Computed values

Q: What does DD-RSH-CAM give for a scandium-for-aluminum substitution (Sc_Al) in Ga7AlAs8 [F-43m, #216] (ordered alloy)?
A: The minimum Sc–As interatomic distance in charge state 0 is 2.58 angstrom and the off-center distance of the Sc dopant, charge state 0 is 0.07 angstrom.